| compound | symmetry | case | functional | E_vac − E_CBM [eV] | measured |
|---|---|---|---|---|---|
| (100) t-HfO2 surface | - | 8.9 Å thick film | PBEsol | 1.86 | HfO2 (phase not stated): electron affinity 2.7 eV |
| (001) Ge1 Si1 surface | C2/c | H-capped slab of thickness 5.6 Å | HSE06@PBE | 2.88 | - |